Simulation summary

compound  system  functional  remark  Bader atomic charge q(Hf) in the electronic ground state [e]  QTAIM charge of Hf in the presence of the core hole, including the hole's charge [e]  full span of initial-state Hf 4f7/2 XPS shifts within the set of like atoms (highest − lowest) [eV]
bare monoclinic-phase HfO₂ (1̄11) substrate  surface Hf atom (bonded to 6 O, and to O of the adsorbate; 1.3 Å below the adsorbate-free surface's top heavy atom; one of 2 alike) beside reacted HCOOH (split into CHO2 (on Hf) and H (on O)), adsorbate coverage of 0.76 per nm²  r2SCAN on r2SCAN+rVV10 geometries  other products may be lower  2.66  2.80  0.13